Calculated properties

Q: What does r2SCAN meta-GGA give for a-Se₄₂As₃₅Ge₂₃ (remark: a learned potential made the glass)?
A: The εs is 11.7.

Task: estimate the r2SCAN meta-GGA result for a-HfO₂-La₂O₃-Y₂O₃-TiO₂ (20 mol% TiO₂, 16.7 mol% La₂O₃ and 16.7 mol% Y₂O₃, balance HfO₂) (remark: a learned potential made the glass).
Answer: εs 20.8